DFT results

Q: What does r²SCAN+rVV10 give for tetragonal SmSbTe in P4/nmm, no. 129?
A: The DOS at the Fermi level is 0.19 per eV per atom.

Q: What does r2SCAN give for cubic Yb<sub>2</sub>CdPb in Fm-3m, no. 225?
A: The DOS at the Fermi level is 0.47 per eV per atom.